First-principles data

We ran r²SCAN with semicore states on the 36 Ga atoms in amorphous In-Ga-Zn oxide (In:Ga:Zn = 1:2:1) (defect-free, quenched sample 3) (remark: such values missed their lab check; a learned potential made the glass) and found that its average magnitude of the ⁷¹Ga quadrupole coupling constant C_Q over all Ga atoms is 18.8 MHz, its ⟨abs(C_Q)⟩ of ⁷¹Ga over the 24 sites with 4 Ga–O bonds each is 18.7 MHz and its ⟨abs(C_Q)⟩ of ⁷¹Ga over the 11 sites with 5 Ga–O bonds each is 19.1 MHz.

We ran HSE06 hybrid DFT on an interstitial N2 molecule in amorphous InGaZnO4 of low density (5.24 g/cm³) (Fermi level at the conduction band minimum, against N2 gas) (remark: a learned potential made the glass; not checked against measurements; without dispersion) and found that its standard deviation of the defect formation energy over void-adjacent sites (q = 0) is 0.15 eV.

We ran LAK on r²SCAN geometries on an O atom (neighbours In at 2.09 Å (which has 5 O), In at 2.19 Å (6 O), In at 2.27 Å (5 O), In at 2.27 Å (5 O); 2.54 Å from the defect) at an O vacancy (charge +1; the missing O was bonded to 3 In and 1 Zn; nearest metals In at 2.1 Å, In at 2.3 Å, Zn at 2.6 Å, In at 2.7 Å and Zn at 2.9 Å) in a-In–Ga–Zn–O with cation ratio In:Ga:Zn = 3:1:1 (remark: not checked against measurements; a learned potential made the glass; it may ionize in a larger cell; this form is never the stable one in HSE06) and found that its ¹⁷O Fermi contact term is -54.6 MHz, its ¹⁷O hyperfine principal value (smallest in magnitude) is -50.0 MHz, its ¹⁷O hyperfine coupling A$_{yy}$ (intermediate-magnitude principal value) is -50.3 MHz and its largest-magnitude ¹⁷O A-tensor principal component is -63.6 MHz.

We ran HSE06 hybrid DFT on a Si-on-Sn substitution in rutile tin dioxide (P4$_{2}$/mnm, #136) (charge +1, spin 1/2, about C2v symmetry, nucleus: Sn with 6 O at 2.05 to 2.14 Å, 4.13 Å from the atom with the most spin, mean of 4 alike) (remark: the isotropic part lacks core polarization) and found that its principal ¹¹⁹Sn hyperfine coupling constant of smallest magnitude is 6.64 MHz, its ¹¹⁹Sn HFC tensor principal value (second largest in magnitude) is 7.57 MHz and its largest-magnitude principal value of the ¹¹⁹Sn hyperfine tensor is 8.10 MHz.

When butanethiol adsorbed on amorphous SiO2 with 4.1 OH per nm² (1.45 nm² cell) is calculated with r²SCAN+rVV10 (remark: one patch of a glass that a learned potential made; the slab has a lower form), the change in the surface-normal dipole moment per cell on adsorption, positive if its positive end is on the vacuum side is 0.12 e Å, the ZPVE contribution to the adsorption energy is 0.04 eV and the harmonic entropy change of adsorption, ΔS$_{ads}$(250 °C, 1 bar) is -177 J/(mol K).

When substitutional Cu in Si (silicon) (charge -2, spin 1/2, about Cs symmetry, nucleus: Si with 4 Si at 2.36 Å, 7.54 Å from the atom with the most spin, mean of 2 alike) is calculated with HSE06 hybrid DFT (remark: the isotropic part lacks core polarization), the smallest-magnitude principal value of the ²⁹Si hyperfine tensor is -14.7 MHz, the ²⁹Si principal hyperfine coupling constant (intermediate in magnitude) is -15.2 MHz and the largest-magnitude principal value of the ²⁹Si hyperfine tensor is -22.2 MHz.

When AsH$_{3}$ on clean Mo(110) (coverage 0.89 per nm², reacted: split into As (on Mo) and 3 × H (on Mo), 3 As-H bonds opened) is calculated with vdW-DF2 (remark: the same calculation in r2SCAN+rVV10 missed its lab check; other products may be lower), the reactive adsorption energy relative to the gas-phase molecule (negative = exothermic) is -3.94 eV.

We ran PBEsol ΔSCF on r²SCAN geometries on the vacancy–vacancy complex ($\mathrm{Vac_{C}}$–$\mathrm{Vac_{C}}$) in 4H-silicon carbide (P6$_{3}$mc, #186) (4H polytype, charge -2, on the C site with 4 Si at 1.89 Å, atom: C with 4 Si at 1.85 to 2.25 Å, 3.0 Å from the defect) (remark: such values missed their lab check) and found that its C 1s core-level shift relative to the same site in the perfect crystal is -1.17 eV and its C 1s BE shift referenced to the mean over C sites in the pristine host is -1.20 eV.

We ran transition-state theory on ωB97M(2)//PBE0-D3(BJ) on the gas-phase reaction SbH2(vinyl) → SbH + C2H4 (remark: not checked against measurements; the products need a change of spin) and found that its log10 of the first-order rate coefficient at the high-pressure limit, in s⁻¹, at 200 °C is -3.4, its log10 of the first-order rate coefficient at the high-pressure limit, in s⁻¹, at 300 °C is -0.5 and its log10 of the first-order rate coefficient at the high-pressure limit, in s⁻¹, at 400 °C is 1.6.

We ran RPBE//r²SCAN+rVV10 on the etch step ClF3(g) → Cl (on 3 W) + 3 F (each on 3 W) (ClF3 breaking its Cl-F bond) on bare WC(0001), ending in W (0.88 nm² cell) (remark: not checked against measurements) and found that its reaction energy ΔE$_{r}$ from the isolated reactants to the product is -10.77 eV.

We ran harmonic transition-state theory on optB88-vdW//rev-vdW-DF2 on the reaction CH3CH(CH3)OH* → CH3CH(CH2)OH* + H* on Rh(111) precovered with 9.9 CO per nm² (1.01 nm² cell) (remark: the same calculation in rev-vdW-DF2 missed its lab check on clean surfaces' barriers; any barrier to entering the layer is left out; may be too fast, as any rise to the separated fragments isn't counted) and found that its log10(s$_{r}$) at 300 °C, with s$_{r}$ the reactive sticking coefficient without blocking by the layer is -6.4.

We ran ωB97M-V//ωB97X-D3(BJ) on P(NH$_{2}$)⁻ formation by electron attachment to gas-phase PH(NH$_{2}$) with loss of a neutral hydrogen atom (remark: not checked against measurements; a structure keeps a stray imaginary mode) and found that its 0 K thermochemical limit for the reaction is 2.68 eV.

We ran HSE06 hybrid DFT on a Si dangling bond (backed by one Ge, one O and one Si) with added S near the interface of HfO2/SiO2 on Si0.75Ge0.25(001) strained to Si (0.6 Å into the Si0.75Ge0.25 from interface 1, the upper (001) face of Si0.75Ge0.25 against SiO2) (remark: one site in one model; this method missed its lab check) and found that its a$_{iso}$ (33S, atom with the most spin, q = 0) is 10.1 MHz.

We ran rev-vdW-DF2 on r²SCAN+rVV10 geometries on the reaction Sr-O + H2O → Sr-OH + H-O of one molecule with one Sr-O bond in SrTiO$_{3}$ glass (at one 2.59 Å bond picked as typical, with the attacked Sr bonded to 7 O, and the leaving O to 1 Ti and 3 Sr at angles of 106°, 110° and 118° to the bond) (remark: the same calculation in r2SCAN+rVV10 missed its lab check on reaction energies; a learned potential made the glass; other bonds change too; the search is unsure in glasses with a metal; the attacked bond doesn't fully break) and found that its energy change on reaction, starting from the free gas and the gas-free glass (negative when favoured) is 0.23 eV.

When subsurface fluorine occupying an interstitial position in Si-terminated TaSi$_{2}$(10$\bar{1}$2) (1.0 F atoms/nm², most stable site up to 2.15 Å deep) is calculated with RPBE on rescaled rev-vdW-DF2 geometries (remark: the same calculation in rev-vdW-DF2 missed its lab check on pure metals; a host atom moved far off its site), the absorption energy of fluorine with respect to gaseous HF minus half a molecule of H$_{2}$ (negative values are exothermic) is 2.41 eV and the energy relative to adsorbed F is 3.43 eV.

When an O atom (bonded to 2 In, 1 Ga and 1 Zn at 1.91 to 2.28 Å) in amorphous In-Ga-Zn oxide (In:Ga:Zn = 1:3:6) (defect-free, quenched sample 1) is calculated with HSE06 on r²SCAN geometries (remark: such values missed their lab check; a learned potential made the glass; the sign means little, as η is near 1), the ¹⁷O quadrupolar coupling constant C_Q is -2.68 MHz.

When a vacant surface lattice site on (100)-oriented fcc Cu (in a larger cell of 175 sites, ideal cut) is calculated with RPBE (remark: not checked against measurements), the E$_{form}$ vs. bulk is 0.44 eV.

When the gas-phase dissociative ionization e⁻ + HfH(NMe2)3 → Hf(NMe2)3⁺ + H + 2 e⁻ is calculated with ωB97M-V//ωB97X-D3(BJ) (remark: not checked against measurements), the 0 K thermochemical limit for the reaction is 8.87 eV.

We ran ωB97M-V//ωB97X-D3(BJ) on dissociative electron attachment to gas-phase LuH$_{2}$ yielding H⁻ and LuH (remark: not checked against measurements) and found that its 0 K thermochemical limit for the reaction is 1.45 eV.

When the reaction O-H* + Ru(tmm)(CO)3 → O-Ru(CO)3(tmm·H)* (Ru(tmm)(CO)3 = tricarbonyl(trimethylenemethane)ruthenium) at a full inhibitor layer of ethanol (bound by EtOH + OH* → C2H5O* + H2O; 5.9 per nm²), less one molecule per cell, on a-HfO$_{2}$ with an OH site density of 6.7 sites/nm² (1.19 nm² cell, gas at 10 Pa) is calculated with transition-state theory on optB88-vdW//r²SCAN+rVV10 (remark: not checked against measurements; from a constrained structure, not a true saddle; one patch of a glass that a learned potential made; the product can fall back, so it assumes a further step that takes 1 s; with estimated vibrations), the lg(r$_{net}$ / s⁻¹) per site, competing pathways excluded, T = 150 °C is -28.2, the lg(r$_{net}$ / s⁻¹) per site, competing pathways excluded, T = 250 °C is -25.6 and the lg(r$_{net}$ / s⁻¹) per site, competing pathways excluded, T = 350 °C is -23.8.

We ran RPBE + Boltzmann transport on rock-salt NbC (Fm-3m) (remark: the same calculation in r2SCAN missed its lab check; the mean free path is too short for Boltzmann transport to be reliable) and found that its resistivity due to electron-phonon scattering at 295 K is 22.5 μΩ·cm, its resistivity due to electron-phonon scattering at 373 K is 29.6 μΩ·cm and its resistivity due to electron-phonon scattering at 673 K is 55.0 μΩ·cm.

When a free pair of neutral fluorine and antimony atoms (lowest electronic state found, relative to the separate atoms) is calculated with scalar-relativistic LDA (remark: not checked against measurements), the pair potential V(r) at r = 0.5 Å is 907.5 eV, the pair potential V(r) at r = 0.6 Å is 507.9 eV, the pair potential V(r) at r = 0.7 Å is 301.1 eV, the pair potential V(r) at r = 0.8 Å is 187.7 eV, the pair potential V(r) at r = 0.9 Å is 119.0 eV and the pair potential V(r) at r = 1 Å is 71.65 eV.

We ran HSE06+rVV10 on r²SCAN+rVV10 geometries on 1T-SnS$_{2}$ monolayer, free-standing, with adjacent upper-face and lower-face S vacancies at minimum separation and one Bi atom (remark: the same calculation in r2SCAN+rVV10 missed its lab check) and found that its E$_{b}$ at the lowest-energy site, relative to the free atom (positive = bound) is 2.09 eV, its relative energy of the permeation transition state (reference: isolated atom) is -0.07 eV, its energy of the most strongly bound site measured from the adatom state on the pristine sheet is -1.18 eV and its energy relative to an adatom on the pristine sheet at the transition state for passing through is 0.84 eV.

When the C–vacancy complex ($\mathrm{C_{Al}}$–$\mathrm{Vac_{Al}}$) in alpha-alumina (R$\bar{3}$c, #167) (charge -3, C3 symmetry, local vibrational mode: the 2nd highest of 2) is calculated with HSE06 at r²SCAN's lattice (remark: its lab check passed, but had no case like this), the harm. freq. is 988 cm^-1.

When C15 Laves phase V$_{2}$Ta (r2SCAN structure) is calculated with LAK, the Sharvin conductance per unit area through the (001) plane is 0.673 ×10¹⁵ S/m², the Sharvin conductance per unit area through the (110) plane is 0.688 ×10¹⁵ S/m² and the Sharvin conductance per unit area through the (111) plane is 0.675 ×10¹⁵ S/m².

When a Zn atom (bonded to 4 O; 2.35 Å from the defect) at an O vacancy (charge +2; the missing O was bonded to 1 Ga and 2 Zn; nearest metals Zn at 2.0 Å, Ga at 2.1 Å, Zn at 2.3 Å, In at 3.5 Å and Ga at 3.6 Å) in a-In–Ga–Zn–O with cation ratio In:Ga:Zn = 4:2:3 is calculated with r2SCAN meta-GGA (remark: not checked against measurements; a learned potential made the glass; without the cell's charged background, about 0.2 eV higher per unit of positive charge; with the core hole its sign may differ), the ΔE$_{B}$(Zn 1s, initial state) with respect to the pristine-film Zn average is 0.17 eV and the initial-state contribution to the Zn 1s binding energy shift, referenced to the same atom with no defect present is 0.57 eV.

We ran scalar-relativistic r²SCAN on a free pair of neutral zirconium and iodine atoms (lowest electronic state found, relative to the separate atoms) (remark: not checked against measurements; r2SCAN's free Zr atom has a configuration that isn't the lowest in CCSD(T)) and found that its pair potential V(r) at r = 1.8 Å is 10.37 eV, its pair potential V(r) at r = 2 Å is 2.459 eV, its pair potential V(r) at r = 2.2 Å is -1.283 eV and its pair potential V(r) at r = 2.4 Å is -2.932 eV.

We ran r²SCAN+rVV10 on ZrO$_{2}$ in the tetragonal P42/nmc phase with 6.25% tin substitution on the cation sublattice (stress-free, one quasi-random Zr30Sn2O64 cell) (remark: not checked against measurements) and found that its Hill bulk modulus, B$_{H}$ is 183 GPa and its Hill shear modulus, G$_{H}$ is 71 GPa.

When a Si atom (bonded to 1 O at 1.61 Å and 3 N at 1.69 to 1.72 Å; at the interface) in a stack of SiO$_{2}$/Si$_{3}$N$_{4}$ stack is calculated with HSE06 hybrid DFT (remark: one small model of the interface), the ground-state IAO charge of Si is 1.57 e.

We ran ωB97M-V//PBE0-D3(BJ) on gaseous WCl5(PMe3) and found that its ground-state spin multiplicity is 2.

When solid Nb(NtBu)(NMe2)3 (molecular crystal, space group R-3, 2 formula units per primitive cell, an ordered model of a disordered crystal) is calculated with r²SCAN+rVV10//rev-vdW-DF2 (remark: the same calculation in rev-vdW-DF2 missed its lab check on differences between like compounds; melting and decomposition are ignored), the vapour pressure at 25 °C expressed as log₁₀(p/Pa) is -1.4, the vapour pressure at 75 °C expressed as log₁₀(p/Pa) is 1.2, the vapour pressure at 125 °C expressed as log₁₀(p/Pa) is 3.0 and the subl. temp. (VP = 1 mmHg) is 372 K.

We ran scalar-relativistic PBE0 on a free pair of neutral silver and hafnium atoms (lowest electronic state found, classical scattering by the repulsive part of the potential, by centre-of-mass energy) (remark: not checked against measurements) and found that its momentum-transfer cross section at 100 eV is 5.03 Å², its momentum-transfer cross section at 300 eV is 3.31 Å², its momentum-transfer cross section at 1000 eV is 1.95 Å² and its momentum-transfer cross section at 3000 eV is 1.11 Å².